Al3La9O2 (10-11) surface (P-3m1), La6O2-terminated, with La3Al3 beneath
functional: DFT (r2SCAN)
work function Φ: 2.78 eV

Ag2BaSn2 (101) surface (I4/mmm), Ag-terminated, with Sn beneath
functional: DFT (r2SCAN)
work function Φ: 4.60 eV

Zr2PdH2 (I4/mmm), (101) surface, ending in Pd over H
functional: DFT (r2SCAN)
work function Φ: 4.19 eV

Nb4Ti (111) surface (Fmmm), Nb-terminated, with Nb and Ti beneath
functional: DFT (r2SCAN)
work function Φ: 3.90 eV

Ba2O4Rh (001) surface (I4/mmm), O-terminated, with Ba beneath
functional: DFT (r2SCAN)
work function Φ: 2.60 eV

cubic Laves phase Mn2U (111) surface, terminated by 3 Mn, with U beneath
functional: DFT (r2SCAN)
work function Φ: 3.75 eV

AlNiZr (0001) surface (P-62m), Ni2Al3-terminated, with Zr3Ni beneath
functional: DFT (r2SCAN)
work function Φ: 4.37 eV

AuCa5Zn2 (101) surface (I4/mcm), Ca-terminated, with Ca and Zn beneath
functional: DFT (r2SCAN)
work function Φ: 2.70 eV

filled skutterudite Co4Sb12Sn (211) surface, terminated by half a layer of Sb, with Co2SnSb2 beneath
functional: DFT (r2SCAN)
work function Φ: 4.35 eV

LaRhPd (Imma), (001) surface, ending in half a plane of La over 2 Pd
functional: DFT (r2SCAN)
work function Φ: 3.34 eV

BiPdTe (P213), (111) surface, ending in 3 Te over 3 Bi
functional: r2SCAN+rVV10
work function Φ: 4.98 eV

AlNi2Ti (100) surface (Fm-3m), TiAl-terminated, with 2 Ni beneath
functional: DFT (r2SCAN)
work function Φ: 4.11 eV